Computed values

Formula & Space group & Theory & net spin moment [μ_B/atom] \\
\hline
Y2CuTe4 & Fd-3m, no. 227 & r2SCAN meta-GGA & 0.00 \\